Simulation summary

formula, space group, functional, remark, volume [A^3/atom]
SnAlBa₂As, P2₁/m, r²SCAN, -, 36.5
Y2Pt4In3, P-3m1, SevenNet-l3i5 (machine-learned potential), doubtful: it relaxed to a cell whose proportions differ from the given one's by over 8%, 20.4